Simulation summary

DFT (r2SCAN) run on Mn2MgS4 (P2/m) finished: field gradient Vzz (Mg) = -1.59 ×10²¹ V/m², field gradient's asymmetry (Mg) = 0.27, quadrupole coupling size (Mg) = 7.67 MHz, highest NQR line (Mg) = 2.27 MHz
r2SCAN+rVV10 run on FrBrCl (I4/mmm) finished: field gradient Vzz (Cl) = 8.77 ×10²¹ V/m², field gradient's asymmetry (Cl) = 0.00, quadrupole coupling size (Cl) = 17.3 MHz, highest NQR line (Cl) = 8.66 MHz
DFT (r2SCAN) run on IrCa4 (I41/amd) finished: field gradient Vzz (Ca) = -2.45 ×10²¹ V/m², field gradient's asymmetry (Ca) = 0.32, quadrupole coupling size (Ca) = 2.42 MHz, highest NQR line (Ca) = 0.513 MHz
r2SCAN+rVV10 run on PaTl2Br6 (P21/c) finished: field gradient Vzz (Tl) = -3.60 ×10²¹ V/m², field gradient's asymmetry (Tl) = 0.28
DFT (r2SCAN) run on NiCuSn2 (Pmma) finished: field gradient Vzz (Ni) = -2.18 ×10²¹ V/m², field gradient's asymmetry (Ni) = 0.04, quadrupole coupling size (Ni) = 8.56 MHz, highest NQR line (Ni) = 4.28 MHz, field gradient Vzz (Cu) = 3.88 ×10²¹ V/m², field gradient's asymmetry (Cu) = 0.42
DFT (r2SCAN) run on WNi6Zn (P4/mmm) finished: field gradient Vzz (W) = 3.62 ×10²¹ V/m², field gradient's asymmetry (W) = 0.00, field gradient Vzz (Zn) = 0.78 ×10²¹ V/m², field gradient's asymmetry (Zn) = 0.00, quadrupole coupling size (Zn) = 2.30 MHz, highest NQR line (Zn) = 0.689 MHz
DFT (r2SCAN) run on Cu4BaSe4 (I4/m) finished: field gradient Vzz (Ba) = -1.63 ×10²¹ V/m², field gradient's asymmetry (Ba) = 0.00, quadrupole coupling size (Ba) = 9.30 MHz, highest NQR line (Ba) = 4.65 MHz, field gradient Vzz (Cu) = 2.12 ×10²¹ V/m², field gradient's asymmetry (Cu) = 0.29
r2SCAN+rVV10 run on Ag2CO3 (C2/c) finished: field gradient Vzz (Ag) = -11.3 ×10²¹ V/m², field gradient's asymmetry (Ag) = 0.91, field gradient Vzz (C) = 2.63 ×10²¹ V/m², field gradient's asymmetry (C) = 0.13
DFT (r2SCAN) run on YScHf (Cmcm) finished: field gradient Vzz (Hf) = 12.1 ×10²¹ V/m², field gradient's asymmetry (Hf) = 0.75, quadrupole coupling size (Hf) = 987 MHz, highest NQR line (Hf) = 199 MHz
DFT (r2SCAN) run on RbSbB2O6 (Cc) finished: field gradient Vzz (Rb) = -4.60 ×10²¹ V/m², field gradient's asymmetry (Rb) = 0.21, quadrupole coupling size (Rb) = 14.9 MHz, highest NQR line (Rb) = 7.49 MHz, field gradient Vzz (Sb) = -6.92 ×10²¹ V/m², field gradient's asymmetry (Sb) = 0.85
DFT (r2SCAN) run on AlY5 (P4/mmm) finished: field gradient Vzz (Al) = -1.13 ×10²¹ V/m², field gradient's asymmetry (Al) = 0.00, quadrupole coupling size (Al) = 4.02 MHz, highest NQR line (Al) = 1.21 MHz
DFT (r2SCAN) run on Ac2H2TeSe (P-3m1) finished: field gradient Vzz (Ac) = 16.6 ×10²¹ V/m², field gradient's asymmetry (Ac) = 0.00, field gradient Vzz (H) = -0.30 ×10²¹ V/m², field gradient's asymmetry (H) = 0.00, quadrupole coupling size (H) = 0.021 MHz, highest NQR line (H) = 0.016 MHz